* In2 Mo1 O8 S1 (space group Cmmm, orthorhombic): r²SCAN (remark: doubtful) m_h* (harmonic average over directions) 1.064 m0
* Cs2 Ge1 Te4 Zn1 (space group I-42m, tetragonal): HLE17 theoretical bandgap 1.25 eV
* Ga7As4Sb3 (space group R3m): HISS+SOC theoretical bandgap 0.15 eV
* CsRb2InCl6 (space group R3): PET-OMat-S (machine-learned potential) shear modulus (VRH average) 5.28 GPa, Young's modulus E in the Hill approximation 13.98 GPa, elastic constant C11 23.04 GPa, elastic constant C12 13.68 GPa, elastic constant C13 7.82 GPa, elastic constant C33 17.42 GPa
* C3 Nb1 Ta1 V2 (space group R3m, rhombohedral): r²SCAN DOS within ~0.2 eV of E_F 0.444 states/eV per atom
* Al1 Cd2 Li1 S4 (space group I-42m, tetragonal): HSE06 atomic volume 22.6 Å^3/atom
* Hg1 Si1 Sr1 (space group P63/mmc, hexagonal), uniaxially strained by +1.6% along [0001]: GGA-PBEsol (remark: doubtful: the k-mesh, or the interpolation on it, may be too coarse; without LO-TO splitting) maximum zone-center phonon frequency (no LO-TO splitting) 268 1/cm
* MgZnO2 (space group R3m), +3.6% biaxial strain in the (10-10) plane: MS-B86bl energy difference ΔE with respect to the unstrained lattice 18.40 meV atom⁻¹, mean biaxial stress (tension positive) 6.263 GPa
* Al1 P1 S3 Se1 (space group P1, triclinic): GGA-PBEsol S-wave velocity of the polycrystalline material 2.336 km/s, θ_D from the mean sound velocity 271.3 K
* Ba2SrPbS4 (space group P2/m): GGA-PBEsol atomic volume 28.9 Å^3/atom
* Ti5 Zn1 (space group P-6m2, hexagonal): PET-MAD-S 1.6 (machine-learned potential) atomic volume 17.0 Å^3/atom
* Au1 Mo1 Ti2 (space group Ama2, orthorhombic): BEEF-vdW formation energy from the elements -0.19 eV/atom
* Ti3Mo2 (space group R-3m), +1% biaxial strain in the (0001) plane: GGA-PBEsol lowest ω_opt(Γ) (< 0 if imaginary) 153.4 1/cm
* YBr2Cl (space group P1): LDA theoretical bandgap 3.63 eV
* As1 Ba1 Cs1 (space group P4/nmm, tetragonal): LMBJ (remark: doubtful) m_h* (harmonic average over directions) 1.395 m0
* Ca1 La2 Mg3 (space group P4/mmm, tetragonal), same cell size and shape as SrMg3La2: GGA-PBEsol DOS within ~0.2 eV of E_F 0.947 states/eV per atom, isotropically averaged Drude plasma energy 2.690 eV, ħω_p,ab 2.660 eV, intraband plasma energy for polarisation parallel to the c axis 2.749 eV, direction-averaged ρλ 22.59 10⁻¹⁶ Ω m², basal-plane resistivity scaling figure of merit (ρ_0λ) 22.37 10⁻¹⁶ Ω m²